{"formula": "tetragonal W2NiRu", "sg": "I4/mmm", "case": "(111) slab, without spin polarization", "xc": "r2SCAN", "surface formation energy [J/m2]": 3.21}
{"formula": "Cs4PbMg3I12", "sg": "R-3m", "case": "(10-11) surface", "xc": "r2SCAN", "remark": "perhaps lowered by a distortion", "surface formation energy [J/m2]": 0.12}
{"formula": "GaS2", "sg": "P-4m2", "case": "(110) surface", "xc": "optB86b-vdW", "remark": "perhaps lowered by a distortion", "surface formation energy [J/m2]": 0.38}
{"formula": "orthorhombic NiPtSi2", "sg": "Pmn2_1", "case": "(120) slab, without spin polarization", "xc": "r2SCAN", "surface formation energy [J/m2]": 1.53}
{"formula": "hexagonal Ba3Ta6Si4O26", "sg": "P-62m", "case": "(0001) slab", "xc": "r2SCAN", "surface formation energy [J/m2]": 1.17}
{"formula": "tetragonal CdBeS2", "sg": "I-42d", "case": "(110) slab", "xc": "r2SCAN", "surface formation energy [J/m2]": 0.54}
{"formula": "trigonal Ni3Ru2Al6", "sg": "P-3m1", "case": "(11-20) slab, without spin polarization", "xc": "r2SCAN", "surface formation energy [J/m2]": 2.08}
{"formula": "CaLu2O4", "sg": "Fd-3m", "case": "(100) surface", "xc": "r2SCAN", "remark": "may be polar", "surface formation energy [J/m2]": 1.69}
{"formula": "tetragonal NaLi4Mg4Zn5BeAl5Te20", "sg": "I-4", "case": "(310) slab", "xc": "r2SCAN", "remark": "may be polar", "surface formation energy [J/m2]": 0.42}
{"formula": "PaCo2Al", "sg": "Fm-3m", "case": "(331) surface", "xc": "r2SCAN", "surface formation energy [J/m2]": 1.47}
{"formula": "AgPd7O12", "sg": "P2/m", "case": "(001) surface", "xc": "r2SCAN", "surface formation energy [J/m2]": 0.70}
{"formula": "CoNiGa2Ge", "sg": "P3m1", "case": "(10-10) surface, no spin", "xc": "PBEsol", "surface formation energy [J/m2]": 1.42}
{"formula": "CuVMo3S8", "sg": "Pnma", "case": "(100) surface", "xc": "r2SCAN", "surface formation energy [J/m2]": 0.30}
{"formula": "monoclinic HfMo7", "sg": "C2/m", "case": "(22-1) slab", "xc": "r2SCAN", "surface formation energy [J/m2]": 3.14}
{"formula": "triclinic Ni7Ga2O10", "sg": "P1", "case": "(11-1) slab", "xc": "r2SCAN+U", "surface formation energy [J/m2]": 1.28}
{"formula": "Na2Ni3Ge5", "sg": "Ibam", "case": "(010) surface, no spin", "xc": "r2SCAN+rVV10", "surface formation energy [J/m2]": 0.98}
{"formula": "trigonal Sc3HfOs8", "sg": "P3m1", "case": "(10-11) slab", "xc": "r2SCAN", "surface formation energy [J/m2]": 2.75}
{"formula": "6H-gallium monoarsenide", "case": "(11-20) slab", "xc": "r2SCAN", "surface formation energy [J/m2]": 0.68, "lab value": "GaAs (zinc-blende, F-43m): surface energy = 0.86 J/m² ((110) face)"}
{"formula": "monoclinic PbSnP4N8", "sg": "Cm", "case": "(11-1) slab", "xc": "r2SCAN+rVV10", "remark": "may be polar", "surface formation energy [J/m2]": 1.64}
{"formula": "CaCu5-type lanthanum pentanickel", "case": "(30-31) slab", "xc": "r2SCAN", "surface formation energy [J/m2]": 1.86}
{"formula": "orthorhombic Ni4GeAs", "sg": "Pmn2_1", "case": "(010) slab, without spin polarization", "xc": "r2SCAN", "surface formation energy [J/m2]": 1.01}
{"formula": "orthorhombic HfTaFeCoAs2", "sg": "Pmn2_1", "case": "(010) slab, without spin polarization", "xc": "r2SCAN", "surface formation energy [J/m2]": 2.06}
{"formula": "orthorhombic WOTe7Cl5", "sg": "Pcca", "case": "(100) slab", "xc": "r2SCAN+rVV10", "surface formation energy [J/m2]": 0.30}
{"formula": "monoclinic CsNaCa6Si2As2", "sg": "P2/m", "case": "(001) slab", "xc": "r2SCAN", "surface formation energy [J/m2]": 0.08}